DFT results

Compound	System	Method	Remark	Grafting energy per molecule from the vapour onto the ungrafted surface (favourable when negative) [eV]	Bare-substrate work function [eV]
unmodified gold (111)	ordered monolayer of the phosphonic acid C12H27O3P (R-PO(OH)2 → RPO3* + H2, R = dodecyl), 2-molecule cell, 3.92 molecules/nm²	r2SCAN+rVV10 on rev-vdW-DF2 geometries	not checked against measurements; without the herringbone reconstruction	0.23	5.30